DFT results

Task: estimate the MACE-MPA-0 (machine-learned potential) result for LiNa2AgO2 [C2/c] (remark: doubtful: the cell and its end members may not have kept one structure).
Answer: enthalpy of mixing ΔH_mix from the Ibam end members LiAg3O2 and LiNa3O2 -68.40 meV atom⁻¹